First-principles data

r2SCAN gives Si at the Σ13 (510)[001] symmetric tilt grain boundary in fcc Al (one solute atom per 1.22 nm²) (remark: not checked against measurements) a solute energy at the most stable free-surface site on either side of the fracture, relative to substitutional solution in bulk Al (negative = segregates) of -0.54 eV.